Simulation summary

## Pm-3m NiAl(110) on P63/mmc AuSn(10-11)
r2SCAN+rVV10 results
work of separation (WoS): 2.06 J m-2
shortest interfacial contact distance: 2.49 Å
ΔΦ (NiAl relative to AuSn): 0.47 eV

## P-6m2 WC(10-10) deposited on P43212 Cu2S(101)
r2SCAN+rVV10 results
remark: this method failed a lab check: work of separation
work of separation (WoS): 1.79 J m-2

## Fm-3m Ca(110) deposited on Fd-3m MgSc2S4(110)
r2SCAN+rVV10 results
remark: this method failed a lab check: work of separation
work of separation (WoS): 1.44 J m-2

## Ia-3 Sc2O3(100) deposited on Fm-3m GeTe(100)
r2SCAN+rVV10 results
work of separation (WoS): 0.95 J m-2
shortest interfacial contact distance: 1.84 Å
interfacial dipole: -0.43 eV

## P42/mnm SnO2(101) deposited on Pbam PbZrO3(011)
r2SCAN+rVV10 results
work of separation (WoS): 1.47 J m-2
shortest interfacial contact distance: 2.00 Å
interfacial dipole: 0.68 eV

## Ia-3 Sc2O3(100) deposited on Pm-3m Mg3NF3(100)
r2SCAN+rVV10 results
work of separation (WoS): 1.06 J m-2
shortest interfacial contact distance: 1.99 Å
interfacial dipole: -0.52 eV

## Ru(0001) on MgWO4(−111) (wolframite structure)
r2SCAN+rVV10 results
remark: this method failed a lab check: a work of adhesion's change between two substrates
interfacial cleavage energy: 1.40 J m-2
work of adhesion (capped at twice the metal surface energy): 1.40 J m-2
Young's contact angle: 125 degrees

## Cmcm ScSi(010) on Pnma Rb2ZnCl4(001)
r2SCAN+rVV10 results
remark: this method failed a lab check: work of separation
work of separation (WoS): 0.38 J m-2